Calculated properties

* amorphous In-Ga-Zn oxide (In:Ga:Zn = 3:1:1), H atom (neighbours Zn at 1.60 Å (which has 3 O), In at 2.25 Å (4 O); nearest O at 2.68 and 2.77 Å) at an O vacancy holding one H (charge -1; as H on metal; the missing O was bonded to 2 In and 2 Zn; nearest metals Zn at 1.7 Å, In at 2.2 Å, Zn at 2.3 Å, In at 2.6 Å and Zn at 3.7 Å): r²SCAN (remark: such values missed their lab check, which had only other elements; a learned potential made the glass; it may ionize in a larger cell; metals trap two of the electrons, and in HSE06 such forms are almost never as stable as charge +1) nuclear quadrupole coupling constant C_Q of ²H 0.072 MHz, quadrupolar asymmetry parameter η_Q 0.04
* amorphous In-Zn-O with In:Zn = 1:3, H atom (of a hydroxyl; nearest O at 1.001 and 1.65 Å; its O has Zn at 1.94 Å (which has 4 O), In at 2.07 Å (6 O)) at interstitial H (charge +1; as a hydroxyl; nearest metals Zn at 2.4 Å, Zn at 2.5 Å, In at 2.6 Å, In at 2.9 Å and Zn at 2.9 Å): HSE06 on r²SCAN geometries (remark: such values missed their lab check, which had only other elements; a learned potential made the glass; includes a lasting rearrangement of the glass) nuclear quadrupole coupling constant C_Q of ²H 0.189 MHz, quadrupolar asymmetry parameter η_Q 0.08
* amorphous Ga-Zn-O with Ga:Zn = 1:2, H atom (neighbours Zn at 1.53 Å (which has 3 O); nearest O at 2.81 and 2.86 Å) at an O vacancy holding two H (charge 0; as two H on metals; the missing O was bonded to 1 Ga and 3 Zn; nearest metals Ga at 1.8 Å, Zn at 2.1 Å, Zn at 2.2 Å, Zn at 3.1 Å and Zn at 3.2 Å): LAK on r²SCAN geometries (remark: such values missed their lab check, which had only other elements; a learned potential made the glass; includes a lasting rearrangement of the glass) nuclear quadrupole coupling constant C_Q of ²H 0.074 MHz, quadrupolar asymmetry parameter η_Q 0.04
* amorphous In-Ga-Zn oxide (In:Ga:Zn = 1:1:2), H atom (neighbours Ga at 1.62 Å (which has 3 O), Ga at 1.78 Å (4 O); nearest O at 2.48 and 2.50 Å) at an O vacancy with one H 3.1 Å away (charge -1; as H on metal; the missing O was bonded to 2 Ga and 1 Zn; the metals nearest to the vacant site are In at 1.8 Å, Zn at 2.1 Å, Ga at 2.7 Å, In at 3.0 Å and Ga at 3.1 Å): LAK on r²SCAN geometries (remark: such values missed their lab check, which had only other elements; a learned potential made the glass; it may ionize in a larger cell; metals trap two of the electrons, and in HSE06 such forms are almost never as stable as charge +1) nuclear quadrupole coupling constant C_Q of ²H 0.085 MHz, quadrupolar asymmetry parameter η_Q 0.21
* a-In–Ga–Zn–O with cation ratio In:Ga:Zn = 1:3:2, H atom (neighbours Ga at 1.56 Å (which has 3 O), Zn at 1.78 Å (4 O); nearest O at 2.37 and 2.53 Å) at interstitial H (charge -1; as H on metal; nearest metals Ga at 1.6 Å, Zn at 1.8 Å, Ga at 3.1 Å, In at 3.2 Å and Ga at 3.3 Å): LAK on r²SCAN geometries (remark: such values missed their lab check, which had only other elements; a learned potential made the glass; usually not the lowest form at this charge) nuclear quadrupole coupling constant C_Q of ²H 0.105 MHz, quadrupolar asymmetry parameter η_Q 0.13
* amorphous In-Zn oxide (In:Zn = 2:1), H atom (of a hydroxyl; nearest O at 0.978 and 2.09 Å; its O has In at 2.19 Å (which has 5 O), In at 2.28 Å (6 O), In at 2.32 Å (5 O)) at interstitial H (charge -1; as a hydroxyl; nearest metals In at 2.4 Å, In at 2.7 Å, In at 2.7 Å, In at 3.3 Å and In at 3.4 Å): LAK on r²SCAN geometries (remark: such values missed their lab check, which had only other elements; a learned potential made the glass; it may ionize in a larger cell; metals trap two of the electrons, and in HSE06 such forms are almost never as stable as charge +1) nuclear quadrupole coupling constant C_Q of ²H 0.263 MHz, quadrupolar asymmetry parameter η_Q 0.05
* amorphous In-Ga-O with In:Ga = 2:1, H atom (neighbours In at 1.85 Å (which has 5 O), In at 2.05 Å (5 O), In at 2.13 Å (6 O); nearest O at 2.39 and 2.40 Å) at interstitial H (charge -1; as H on metal; nearest metals In at 1.8 Å, In at 2.0 Å, In at 2.1 Å, Ga at 3.2 Å and In at 3.5 Å): LAK on r²SCAN geometries (remark: such values missed their lab check, which had only other elements; a learned potential made the glass; usually not the lowest form at this charge; the sign means little, as η is near 1) nuclear quadrupole coupling constant C_Q of ²H -0.046 MHz, quadrupolar asymmetry parameter η_Q 0.88
* a-In–Ga–Zn–O with cation ratio In:Ga:Zn = 2:1:3, H atom (neighbours Zn at 1.62 Å (which has 3 O), In at 1.89 Å (5 O); nearest O at 2.24 and 2.34 Å) at interstitial H (charge -1; as H on metal; nearest metals Zn at 1.6 Å, In at 1.9 Å, Zn at 2.4 Å, Zn at 2.5 Å and Ga at 2.9 Å): LAK on r²SCAN geometries (remark: such values missed their lab check, which had only other elements; a learned potential made the glass; usually not the lowest form at this charge) nuclear quadrupole coupling constant C_Q of ²H 0.051 MHz, quadrupolar asymmetry parameter η_Q 0.70
* amorphous In-Ga-Zn oxide (In:Ga:Zn = 3:1:2), H atom (of a hydroxyl; nearest O at 0.973 and 2.11 Å; its O has Zn at 1.92 Å (which has 4 O), Zn at 2.03 Å (5 O), Zn at 2.15 Å (4 O)) at interstitial H (charge +1; as a hydroxyl; nearest metals Zn at 2.4 Å, Zn at 2.5 Å, Zn at 2.7 Å, Zn at 2.8 Å and Ga at 3.1 Å): r²SCAN (remark: such values missed their lab check, which had only other elements; a learned potential made the glass) nuclear quadrupole coupling constant C_Q of ²H 0.276 MHz, quadrupolar asymmetry parameter η_Q 0.04
* amorphous In-Ga-Zn oxide (In:Ga:Zn = 2:3:1), H atom (neighbours Ga at 1.69 Å (which has 3 O), In at 1.87 Å (4 O); nearest O at 2.71 and 2.73 Å) at an O vacancy holding two H (charge +2; as one H on metal and a hydroxyl; the missing O was bonded to 2 In and 1 Ga; nearest metals Ga at 1.8 Å, In at 2.1 Å, In at 2.5 Å, Ga at 2.9 Å and Zn at 3.1 Å): r²SCAN (remark: such values missed their lab check, which had only other elements; a learned potential made the glass) nuclear quadrupole coupling constant C_Q of ²H 0.084 MHz, quadrupolar asymmetry parameter η_Q 0.08
* amorphous In-Zn-O with In:Zn = 1:2, H atom (neighbours Zn at 1.57 Å (which has 3 O), In at 1.91 Å (6 O), Zn at 2.12 Å (4 O); nearest O at 2.28 and 2.47 Å) at interstitial H (charge -1; as H on metal; nearest metals Zn at 1.6 Å, In at 1.9 Å, Zn at 2.1 Å, Zn at 2.6 Å and Zn at 3.2 Å): r²SCAN (remark: such values missed their lab check, which had only other elements; a learned potential made the glass; usually not the lowest form at this charge) nuclear quadrupole coupling constant C_Q of ²H 0.084 MHz, quadrupolar asymmetry parameter η_Q 0.19
* amorphous In-Zn-O with In:Zn = 1:5, H atom (neighbours Zn at 1.66 Å (which has 3 O), Zn at 1.69 Å (3 O); nearest O at 2.61 and 2.67 Å) at an O vacancy holding two H (charge +2; as one H on metal and a hydroxyl; the missing O was bonded to 4 Zn; nearest metals Zn at 1.9 Å, Zn at 2.0 Å, Zn at 2.2 Å, Zn at 2.4 Å and Zn at 2.7 Å): HSE06 on r²SCAN geometries (remark: such values missed their lab check, which had only other elements; a learned potential made the glass) nuclear quadrupole coupling constant C_Q of ²H 0.059 MHz, quadrupolar asymmetry parameter η_Q 0.57
* amorphous In-Ga-Zn oxide (In:Ga:Zn = 1:4:1), H atom (neighbours Zn at 1.72 Å (which has 4 O), Ga at 1.78 Å (4 O); nearest O at 2.57 and 2.66 Å) at an O vacancy holding two H (charge +2; as one H on metal and a hydroxyl; the missing O was bonded to 1 In, 1 Ga and 1 Zn; nearest metals Ga at 2.1 Å, Zn at 2.2 Å, In at 2.7 Å, Ga at 2.8 Å and Zn at 3.1 Å): HSE06 on r²SCAN geometries (remark: such values missed their lab check, which had only other elements; a learned potential made the glass) nuclear quadrupole coupling constant C_Q of ²H 0.057 MHz, quadrupolar asymmetry parameter η_Q 0.32
* amorphous In-Zn-O with In:Zn = 5:1, H atom (neighbours Zn at 1.67 Å (which has 3 O), In at 2.18 Å (4 O); nearest O at 2.84 and 2.90 Å) at an O vacancy holding two H (charge +2; as one H on metal and a hydroxyl; the missing O was bonded to 2 In and 1 Zn; nearest metals Zn at 1.8 Å, In at 2.2 Å, In at 2.5 Å, In at 3.4 Å and In at 3.4 Å): HSE06 on r²SCAN geometries (remark: such values missed their lab check, which had only other elements; a learned potential made the glass) nuclear quadrupole coupling constant C_Q of ²H 0.042 MHz, quadrupolar asymmetry parameter η_Q 0.57
* amorphous Ga-Zn oxide (Ga:Zn = 5:1), H atom (neighbours Ga at 1.53 Å (which has 3 O), Zn at 2.17 Å (5 O); nearest O at 2.43 and 2.62 Å) at interstitial H (charge -1; as H on metal; nearest metals Ga at 1.5 Å, Zn at 2.2 Å, Ga at 2.7 Å, Ga at 3.0 Å and Ga at 3.3 Å): LAK on r²SCAN geometries (remark: such values missed their lab check, which had only other elements; a learned potential made the glass; usually not the lowest form at this charge; includes a lasting rearrangement of the glass) nuclear quadrupole coupling constant C_Q of ²H 0.090 MHz, quadrupolar asymmetry parameter η_Q 0.10
* amorphous In-Ga-O with In:Ga = 1:2, H atom (of a hydroxyl; nearest O at 1.003 and 1.67 Å; its O has Ga at 1.93 Å (which has 4 O), In at 2.28 Å (7 O)) at interstitial H (charge -1; as a hydroxyl; nearest metals Ga at 2.4 Å, In at 2.6 Å, Ga at 2.7 Å, Ga at 2.8 Å and Ga at 3.1 Å): r²SCAN (remark: such values missed their lab check, which had only other elements; a learned potential made the glass; metals trap two of the electrons, and in HSE06 such forms are almost never as stable as charge +1; includes a lasting rearrangement of the glass) nuclear quadrupole coupling constant C_Q of ²H 0.186 MHz, quadrupolar asymmetry parameter η_Q 0.05
* a-In–Ga–Zn–O with cation ratio In:Ga:Zn = 2:1:1, H atom (neighbours In at 1.77 Å (which has 4 O), In at 2.30 Å (4 O); nearest O at 2.49 and 2.51 Å) at an O vacancy with one H 2.6 Å away (charge -1; as H on metal; the missing O was bonded to 2 In and 2 Zn; the metals nearest to the vacant site are Zn at 1.6 Å, In at 1.9 Å, In at 2.1 Å, Zn at 2.5 Å and Zn at 3.5 Å): HSE06 on r²SCAN geometries (remark: such values missed their lab check, which had only other elements; a learned potential made the glass; metals trap two of the electrons, and in HSE06 such forms are almost never as stable as charge +1) nuclear quadrupole coupling constant C_Q of ²H 0.064 MHz, quadrupolar asymmetry parameter η_Q 0.06
* a-In–Ga–Zn–O with cation ratio In:Ga:Zn = 4:1:1, H atom (of a hydroxyl; nearest O at 0.969 and 2.60 Å; its O has Zn at 2.06 Å (which has 4 O), Zn at 2.18 Å (4 O), In at 2.35 Å (6 O)) at an O vacancy holding two H (charge +2; as one H on metal and a hydroxyl; the missing O was bonded to 3 In and 1 Zn; nearest metals In at 2.1 Å, In at 2.3 Å, Zn at 2.3 Å, In at 2.6 Å and Ga at 3.3 Å): HSE06 on r²SCAN geometries (remark: such values missed their lab check, which had only other elements; a learned potential made the glass) nuclear quadrupole coupling constant C_Q of ²H 0.302 MHz, quadrupolar asymmetry parameter η_Q 0.02
* amorphous Ga-Zn-O with Ga:Zn = 2:1, H atom (neighbours Ga at 1.56 Å (which has 3 O), Zn at 2.24 Å (3 O); nearest O at 2.64 and 2.70 Å) at an O vacancy holding one H (charge +1; as H on metal; the missing O was bonded to 2 Ga and 1 Zn; nearest metals Ga at 1.8 Å, Zn at 2.1 Å, Ga at 2.7 Å, Ga at 3.6 Å and Ga at 3.6 Å): r²SCAN (remark: such values missed their lab check, which had only other elements; a learned potential made the glass) nuclear quadrupole coupling constant C_Q of ²H 0.074 MHz, quadrupolar asymmetry parameter η_Q 0.15
* a-In–Ga–Zn–O with cation ratio In:Ga:Zn = 1:1:4, H atom (neighbours Zn at 1.58 Å (which has 3 O), Zn at 1.70 Å (4 O); nearest O at 2.24 and 2.53 Å) at an O vacancy with one H 4.2 Å away (charge -1; as H on metal; the missing O was bonded to 4 Zn; the metals nearest to the vacant site are Zn at 1.5 Å, Zn at 1.7 Å, In at 2.1 Å, Zn at 2.7 Å and Zn at 3.3 Å): HSE06 on r²SCAN geometries (remark: such values missed their lab check, which had only other elements; a learned potential made the glass; it may ionize in a larger cell; metals trap two of the electrons, and in HSE06 such forms are almost never as stable as charge +1) nuclear quadrupole coupling constant C_Q of ²H 0.069 MHz, quadrupolar asymmetry parameter η_Q 0.55
* amorphous In-Ga-O with In:Ga = 3:1, H atom (of a hydroxyl; nearest O at 0.972 and 2.37 Å; its O has In at 2.17 Å (which has 6 O), In at 2.20 Å (6 O)) at interstitial H (charge -1; as a hydroxyl; nearest metals In at 2.4 Å, In at 2.6 Å, In at 2.8 Å, In at 2.8 Å and In at 3.5 Å): HSE06 on r²SCAN geometries (remark: such values missed their lab check, which had only other elements; a learned potential made the glass; it may ionize in a larger cell; metals trap two of the electrons, and in HSE06 such forms are almost never as stable as charge +1; includes a lasting rearrangement of the glass) nuclear quadrupole coupling constant C_Q of ²H 0.282 MHz, quadrupolar asymmetry parameter η_Q 0.06
* amorphous In-Zn-O with In:Zn = 1:1, H atom (neighbours Zn at 1.61 Å (which has 3 O), Zn at 1.64 Å (3 O); nearest O at 2.50 and 2.71 Å) at interstitial H (charge -1; as H on metal; nearest metals Zn at 1.6 Å, Zn at 1.6 Å, In at 2.9 Å, In at 2.9 Å and In at 3.2 Å): HSE06 on r²SCAN geometries (remark: such values missed their lab check, which had only other elements; a learned potential made the glass; usually not the lowest form at this charge; includes a lasting rearrangement of the glass) nuclear quadrupole coupling constant C_Q of ²H 0.065 MHz, quadrupolar asymmetry parameter η_Q 0.58
* amorphous-phase Ga2O3, H atom (of a hydroxyl; nearest O at 1.011 and 1.47 Å; its O has Ga at 1.99 Å (which has 5 O), Ga at 2.04 Å (5 O), Ga at 2.04 Å (5 O)) at interstitial H (charge -1; as a hydroxyl; nearest metals Ga at 2.4 Å, Ga at 2.5 Å, Ga at 2.6 Å, Ga at 2.6 Å and Ga at 2.9 Å): r²SCAN (remark: such values missed their lab check, which had only other elements; a learned potential made the glass; metals trap two of the electrons; includes a lasting rearrangement of the glass) nuclear quadrupole coupling constant C_Q of ²H 0.163 MHz, quadrupolar asymmetry parameter η_Q 0.09
* amorphous In-Ga-O with In:Ga = 1:1, H atom (of a hydroxyl; nearest O at 0.973 and 1.80 Å; its O has In at 2.11 Å (which has 5 O), In at 2.12 Å (6 O)) at interstitial H (charge +1; as a hydroxyl; nearest metals In at 2.7 Å, In at 2.7 Å, In at 2.8 Å, Ga at 3.0 Å and Ga at 3.4 Å): r²SCAN (remark: such values missed their lab check, which had only other elements; a learned potential made the glass) nuclear quadrupole coupling constant C_Q of ²H 0.265 MHz, quadrupolar asymmetry parameter η_Q 0.07
* amorphous Ga-Zn-O with Ga:Zn = 1:5, H atom (of a hydroxyl; nearest O at 0.970 and 2.86 Å; its O has Zn at 2.06 Å (which has 4 O), Zn at 2.14 Å (5 O), Ga at 2.15 Å (5 O)) at interstitial H (charge +1; as a hydroxyl; nearest metals Zn at 2.5 Å, Zn at 2.5 Å, Ga at 2.7 Å, Zn at 2.9 Å and Zn at 3.3 Å): LAK on r²SCAN geometries (remark: such values missed their lab check, which had only other elements; a learned potential made the glass) nuclear quadrupole coupling constant C_Q of ²H 0.296 MHz, quadrupolar asymmetry parameter η_Q 0.02
* amorphous In-Ga-Zn oxide (In:Ga:Zn = 1:2:1), H atom (of a hydroxyl; nearest O at 0.972 and 2.36 Å; its O has In at 2.17 Å (which has 6 O), In at 2.21 Å (6 O), In at 2.63 Å (5 O)) at an O vacancy with two H 2.2 and 4.7 Å away (charge +2; as one H on metal and a hydroxyl; the missing O was bonded to 2 In, 1 Ga and 1 Zn; the metals nearest to the vacant site are Zn at 2.0 Å, Ga at 2.1 Å, In at 2.5 Å, In at 2.9 Å and Ga at 3.2 Å): LAK on r²SCAN geometries (remark: such values missed their lab check, which had only other elements; a learned potential made the glass) nuclear quadrupole coupling constant C_Q of ²H 0.283 MHz, quadrupolar asymmetry parameter η_Q 0.02
* a-In–Ga–Zn–O with cation ratio In:Ga:Zn = 5:1:3, H atom (of a hydroxyl; nearest O at 1.007 and 1.63 Å; its O has Zn at 2.02 Å (which has 5 O), In at 2.17 Å (5 O), In at 2.54 Å (6 O)) at interstitial H (charge -1; as a hydroxyl; nearest metals Zn at 2.3 Å, In at 2.6 Å, Ga at 2.8 Å, In at 2.9 Å and Zn at 3.0 Å): HSE06 on r²SCAN geometries (remark: such values missed their lab check, which had only other elements; a learned potential made the glass; it may ionize in a larger cell; metals trap two of the electrons, and in HSE06 such forms are almost never as stable as charge +1) nuclear quadrupole coupling constant C_Q of ²H 0.179 MHz, quadrupolar asymmetry parameter η_Q 0.05
* amorphous In-Ga-O with In:Ga = 1:5, H atom (neighbours Ga at 1.61 Å (which has 4 O); nearest O at 2.43 and 2.59 Å) at an O vacancy with two H 3.9 and 4.1 Å away (charge 0; as two H on metals; the missing O was bonded to 3 Ga; the metals nearest to the vacant site are Ga at 2.1 Å, Ga at 2.1 Å, Ga at 2.8 Å, Ga at 2.9 Å and Ga at 2.9 Å): LAK on r²SCAN geometries (remark: such values missed their lab check, which had only other elements; a learned potential made the glass; includes a lasting rearrangement of the glass) nuclear quadrupole coupling constant C_Q of ²H 0.061 MHz, quadrupolar asymmetry parameter η_Q 0.17
* amorphous In-Ga-Zn oxide (In:Ga:Zn = 5:1:6), H atom (of a hydroxyl; nearest O at 0.984 and 1.92 Å; its O has Zn at 2.01 Å (which has 4 O), In at 2.21 Å (6 O), In at 2.22 Å (6 O)) at interstitial H (charge +1; as a hydroxyl; nearest metals Zn at 2.4 Å, Ga at 2.5 Å, In at 2.7 Å, In at 2.7 Å and In at 3.0 Å): HSE06 on r²SCAN geometries (remark: such values missed their lab check, which had only other elements; a learned potential made the glass; includes a lasting rearrangement of the glass) nuclear quadrupole coupling constant C_Q of ²H 0.239 MHz, quadrupolar asymmetry parameter η_Q 0.02
* amorphous-phase In2O3, H atom (neighbours In at 1.84 Å (which has 4 O), In at 2.00 Å (5 O); nearest O at 2.50 and 2.50 Å) at interstitial H (charge -1; as H on metal; nearest metals In at 1.8 Å, In at 2.0 Å, In at 3.1 Å, In at 3.2 Å and In at 3.2 Å): HSE06 on r²SCAN geometries (remark: such values missed their lab check, which had only other elements; a learned potential made the glass; usually not the lowest form at this charge) nuclear quadrupole coupling constant C_Q of ²H 0.069 MHz, quadrupolar asymmetry parameter η_Q 0.04
* a-In–Ga–Zn–O with cation ratio In:Ga:Zn = 3:2:1, H atom (neighbours In at 1.80 Å (which has 5 O); nearest O at 2.49 and 2.54 Å) at interstitial H (charge -1; as H on metal; nearest metals In at 1.8 Å, Ga at 2.4 Å, Ga at 2.9 Å, In at 2.9 Å and Zn at 3.0 Å): LAK on r²SCAN geometries (remark: such values missed their lab check, which had only other elements; a learned potential made the glass; usually not the lowest form at this charge) nuclear quadrupole coupling constant C_Q of ²H 0.046 MHz, quadrupolar asymmetry parameter η_Q 0.27
* a-In–Ga–Zn–O with cation ratio In:Ga:Zn = 10:1:1, H atom (neighbours In at 1.84 Å (which has 5 O), In at 2.24 Å (4 O); nearest O at 2.68 and 2.77 Å) at an O vacancy holding one H (charge -1; as H on metal; the missing O was bonded to 3 In; nearest metals In at 1.8 Å, In at 2.2 Å, In at 2.2 Å, In at 2.9 Å and In at 3.6 Å): HSE06 on r²SCAN geometries (remark: such values missed their lab check, which had only other elements; a learned potential made the glass; it may ionize in a larger cell; metals trap two of the electrons, and in HSE06 such forms are almost never as stable as charge +1) nuclear quadrupole coupling constant C_Q of ²H 0.040 MHz, quadrupolar asymmetry parameter η_Q 0.49